compound  case  method  vacuum level shift upon adsorption [eV]
thiophene adsorbed on bare Si(100), with buckled dimers (p(2×2))  coverage 0.85 per nm², intact  r2SCAN+rVV10  -0.44